{"compound": "an O vacancy near the interface of HfSiO4 on Si(001)", "system": "0.8 Å into the amorphous HfSiO4 from interface 1, the upper (001) face of Si against HfSiO4, at a site bonded to 2 Si", "method": "HSE06 hybrid DFT", "remark": "one site in one model; one charge is only metastable; a nearby site is lower; a lower state of another sort isn't counted; a lower structure may be missing; this method missed its lab check", "vertical (Franck–Condon) transition level from charge state +2 to +1, above EV of Si [eV]": 0.46, "reorganization energy in the final charge state, q = +2 → +1 [eV]": 0.48, "mass-weighted distortion ΔQ (+2/+1) [amu^½ Å]": 3.4}
{"compound": "H_i close to the Si(111)–Si₃N₄ boundary", "system": "z = 3.1 Å into a-Si₃N₄ (z = 0 at interface 2), nearest bonded atoms 2 Si at q = +1 and 1 Si at q = -1", "method": "HSE06 hybrid DFT", "remark": "one site in one model; one charge is only metastable; includes a wider rearrangement of the stack; the H stays a proton, with its electrons on the stack's own atoms; not converged with the cell's size; this method missed its lab check; includes rebonding", "vertical (Franck–Condon) transition level from charge state 0 to +1, above EV of Si [eV]": 0.50, "reorganization energy in the final charge state, q = 0 → +1 [eV]": 1.24, "mass-weighted distortion ΔQ (+1/0) [amu^½ Å]": 11.9}
{"compound": "single Si vacancy in the near-interface region of Si₄O₅N₂ on (001)-oriented Si", "system": "7.7 Å into Si from interface 1, 4-fold Si-coordinated site", "method": "HSE06 hybrid DFT", "remark": "one site in one model; a broken-symmetry spin state; this method missed its lab check", "vertical (Franck–Condon) transition level from charge state 0 to -1, above EV of Si [eV]": 0.93, "reorganization energy in the final charge state, q = 0 → -1 [eV]": 0.22, "vertical (Franck–Condon) transition level from charge state -1 to 0, above EV of Si [eV]": 0.52, "reorganization energy in the final charge state, q = -1 → 0 [eV]": 0.18, "mass-weighted distortion ΔQ (0/-1) [amu^½ Å]": 2.6}
{"compound": "single Si vacancy in the near-interface region of SiO₂ on (111)-oriented Si", "system": "1.9 Å into Si from interface 1, 4-fold Si-coordinated site", "method": "HSE06 hybrid DFT", "remark": "one site in one model; a metastable level; a nearby site is lower; a lower state of another sort isn't counted; the carrier is trapped on other atoms nearby; this method missed its lab check; includes rebonding", "vertical (Franck–Condon) transition level from charge state -2 to -1, above EV of Si [eV]": 0.96, "reorganization energy in the final charge state, q = -2 → -1 [eV]": 0.02, "mass-weighted distortion ΔQ (-1/-2) [amu^½ Å]": 11.9}
{"compound": "interstitial H near the interface of Al2O3 on Si(001)", "system": "7.9 Å into the Si from interface 2, the lower (001) face of Si against Al2O3, bonded to 2 Si at charge +1, bonded to 1 Si at charge -1", "method": "HSE06 hybrid DFT", "remark": "one site in one model; a metastable level; this method missed its lab check; includes rebonding", "vertical (Franck–Condon) transition level from charge state -1 to 0, above EV of Si [eV]": 0.35, "reorganization energy in the final charge state, q = -1 → 0 [eV]": 0.35, "mass-weighted distortion ΔQ (0/-1) [amu^½ Å]": 5.1}
{"compound": "a Si vacancy near the interface of Si2N2O on Si(001)", "system": "2.1 Å into the Si from interface 2, at a site bonded to 4 Si", "method": "HSE06 hybrid DFT", "remark": "one site in one model; this method missed its lab check", "vertical (Franck–Condon) transition level from charge state +1 to 0, above EV of Si [eV]": 0.62, "reorganization energy in the final charge state, q = +1 → 0 [eV]": 0.44, "mass-weighted distortion ΔQ (+1/0) [amu^½ Å]": 5.4}